{"compound": "amorphous indium-gallium oxide (3:1 In:Ga)", "system": "O atom (bonded to 2 In and 1 Ga at 1.82 to 2.13 Å), pristine, quenched model 3", "method": "LAK on r2SCAN geometries", "remark": "such values missed their lab check; a learned potential made the glass", "C_Q (e²qQ/h) of ¹⁷O [MHz]": -2.97}
{"compound": "non-crystalline In2O3", "system": "O atom (bonded to 4 In; 3.13 Å from the defect) at interstitial H (charge -1; as a hydroxyl; nearest metals In at 2.6 Å, In at 2.6 Å, In at 2.8 Å, In at 2.9 Å and In at 3.0 Å)", "method": "r²SCAN", "remark": "such values missed their lab check; a learned potential made the glass; it may ionize in a larger cell; metals trap two of the electrons, and in HSE06 such forms are almost never as stable as charge +1; includes a lasting rearrangement of the glass", "C_Q (e²qQ/h) of ¹⁷O [MHz]": -2.32, "EFG asymmetry parameter η": 0.45}
{"compound": "amorphous mixed oxide of indium, gallium and zinc in the atomic proportions 4:2:3", "system": "O atom (bonded to 3 In and 1 Zn; 3.93 Å from the defect) at interstitial H (charge -1; as a hydroxyl; nearest metals In at 2.6 Å, In at 2.7 Å, In at 3.0 Å, Zn at 3.0 Å and In at 3.2 Å)", "method": "r²SCAN", "remark": "such values missed their lab check; a learned potential made the glass; metals trap two of the electrons, and in HSE06 such forms are almost never as stable as charge +1; the sign means little, as η is near 1", "C_Q (e²qQ/h) of ¹⁷O [MHz]": 1.98, "EFG asymmetry parameter η": 0.94}
{"compound": "amorphous mixed oxide of indium, gallium and zinc in the atomic proportions 4:1:1", "system": "O atom (bonded to 2 In and 2 Zn; 1.69 Å from the defect) at interstitial H (charge -1; as a hydroxyl; nearest metals In at 2.3 Å, Zn at 2.4 Å, In at 2.5 Å, Zn at 2.5 Å and In at 2.7 Å)", "method": "HSE06 on r2SCAN geometries", "remark": "such values missed their lab check; a learned potential made the glass; it may ionize in a larger cell; metals trap two of the electrons, and in HSE06 such forms are almost never as stable as charge +1", "C_Q (e²qQ/h) of ¹⁷O [MHz]": -2.15}
{"compound": "amorphous InGaZnO4 of low density (4.75 g/cm³)", "system": "O atom (bonded to 2 Ga and 1 Zn; 3.44 Å from the defect) at interstitial H (charge -1; as a hydroxyl; nearest metals Ga at 2.6 Å, In at 2.9 Å, In at 3.0 Å, Ga at 3.8 Å and Zn at 3.8 Å)", "method": "r²SCAN", "remark": "such values missed their lab check; a learned potential made the glass; metals trap two of the electrons, and in HSE06 such forms are almost never as stable as charge +1", "C_Q (e²qQ/h) of ¹⁷O [MHz]": 5.40, "EFG asymmetry parameter η": 0.43}
{"compound": "amorphous Ga2O3", "system": "O atom (bonded to 4 Ga; to 3 Ga without the defect; 3.76 Å from the defect) at interstitial H (charge -1; as a hydroxyl; nearest metals Ga at 2.2 Å, Ga at 2.7 Å, Ga at 3.0 Å, Ga at 3.2 Å and Ga at 3.3 Å)", "method": "r²SCAN", "remark": "such values missed their lab check; a learned potential made the glass; metals trap two of the electrons, and in HSE06 such forms are almost never as stable as charge +1; includes a lasting rearrangement of the glass", "C_Q (e²qQ/h) of ¹⁷O [MHz]": -3.90, "EFG asymmetry parameter η": 0.82}
{"compound": "amorphous mixed oxide of indium, gallium and zinc in the atomic proportions 3:2:1", "system": "O atom (bonded to 2 In and 1 Ga at 1.84 to 2.18 Å), pristine, quenched model 2", "method": "r2SCAN with semicore states", "remark": "such values missed their lab check; a learned potential made the glass", "C_Q (e²qQ/h) of ¹⁷O [MHz]": 6.44}
{"compound": "amorphous mixed oxide of indium, gallium and zinc in the atomic proportions 2:1:1", "system": "O atom (bonded to 3 In and 1 Ga; 2.45 Å from the defect) at an O vacancy (charge 0; the missing O was bonded to 3 In; nearest metals In at 1.7 Å, In at 1.9 Å, In at 2.3 Å, In at 3.1 Å and Ga at 3.3 Å)", "method": "LAK on r2SCAN geometries", "remark": "such values missed their lab check; a learned potential made the glass", "C_Q (e²qQ/h) of ¹⁷O [MHz]": 2.23}